First-principles data

With r²SCAN on HSE06 geometries, we obtain for the Si–Cu complex (Si_Hf–Cu_i) in monoclinic hafnium dioxide (P2_1/c) (charge +2, spin 1/2, about C1 symmetry, nucleus: Hf with 7 O at 2.04 to 2.26 Å, 3.97 Å from the atom with the most spin) (remark: hardly checked against measurements for such a metal; the isotropic part lacks core polarization) an isotropic ¹⁷⁷Hf hyperfine coupling a of 2.30 MHz and an axial ¹⁷⁷Hf hyperfine coupling b (A∥ = a + 2b) of 0.84 MHz.

Calculations on Y on Hf's site next to a vacancy of O in HfSiO4 (I41/amd) (charge 0, spin 1/2, about Cs symmetry, nucleus: Hf with 8 O at 2.09 to 2.27 Å, 3.64 Å from the atom with the most spin) with DD-PBE0 on HSE06 geometries (remark: this charge is never the stable one; the isotropic part lacks core polarization) yield an isotropic ¹⁷⁷Hf hyperfine coupling a of 24.5 MHz and an axial ¹⁷⁷Hf hyperfine coupling b (A∥ = a + 2b) of 2.04 MHz.

With PBEsol on HSE06 geometries, we obtain for the C–N complex (C_O–N_O) in HfZrO4 (hafnium zirconate) (Pc) (polar orthorhombic phase, Hf and Zr in alternate (001) planes, charge 0, spin 1/2, on the O site with 2 Hf and 2 Zr at a mean 2.19 Å and the O site with 2 Hf and 2 Zr at a mean 2.19 Å, about C1 symmetry, nucleus: Hf with 6 O at 2.02 to 2.26 Å and 1 N at 2.56 Å, 3.6 Å from the atom with the most spin) (remark: the isotropic part lacks core polarization) an isotropic ¹⁷⁷Hf hyperfine coupling a of 30.7 MHz and an axial ¹⁷⁷Hf hyperfine coupling b (A∥ = a + 2b) of 2.96 MHz.